{"formula": "(20-21) hexagonal ZrRuP surface", "xc": "r2SCAN", "surface energy σ [J m-2]": 1.9}
{"formula": "Hf3ZrC4", "sg": "Pm-3m", "case": "(100) surface", "xc": "r2SCAN+rVV10", "surface energy σ [J m-2]": 2.1}
{"formula": "AcPd2Al5", "sg": "Immm", "case": "(001) surface", "xc": "r2SCAN", "surface energy σ [J m-2]": 1.4}
{"formula": "(10-12) TlZrTe2 surface", "sg": "#164", "xc": "r2SCAN", "surface energy σ [J m-2]": 0.3}